| Compound | Space group | System | Functional | Result |
|---|---|---|---|---|
| NbMoSSe3 | P3m1 | - | revPBE | mean density of states in a window of roughly ±0.2 eV centred on EF 0.486 states/eV per atom |
| CoAg | R-3m | - | DFT (PBE) | mean density of states in a window of roughly ±0.2 eV centred on EF 1.004 states/eV per atom; Fermi-surface average of vF 3.512 10⁵ m/s; spin polarization P close to the Fermi level -70.85 %; largest on-site spin moment 1.835 Bohr magnetons |
| Te (tellurium) | Pm-3m | input structure in space group R-3m | rVV10 | mean density of states in a window of roughly ±0.2 eV centred on EF 0.601 states/eV per atom; Fermi-surface average of vF 15.31 10⁵ m/s; structural energy difference relative to the C2/m form 0.00 meV atom⁻¹ |
| K (potassium) | Im-3m | - | r²SCAN+SOC | mean density of states in a window of roughly ±0.2 eV centred on EF 0.694 states/eV per atom; Fermi-surface average of vF 9.136 10⁵ m/s |